When Li3Sc3Ag3Al2Ga (space group Imm2) is calculated with hybrid DFT (HSE06) (remark: doubtful: the gap is so narrow that the bands may be crossed or inverted), the theoretical smallest direct gap is 0.170 eV.